Gd<sub>3</sub>CdO (R-3m) (uniaxial [0001] strain of -3%, laterally clamped) was studied in PBEsol, where its mean distance to the nearest neighbour equals 2.553 Å, its shortest distance from Cd to its first shell of neighbours equals 3.314 Å and its longest distance from Cd to its first shell of neighbours equals 3.368 Å.
Within LDA, SnCdPbTe<sub>3</sub> (P3m1) is found to have a density of states within about 0.2 eV of the Fermi level of 0.109 states/eV per atom.
Co<sub>2</sub>RhMgC (P4/mmm) was studied in SevenNet-0 (machine-learned potential), where its volume equals 11.8 Å³/atom.
ZrTaW (Imma) was studied in optB86b-vdW, where its formation energy equals -0.07 eV/atom.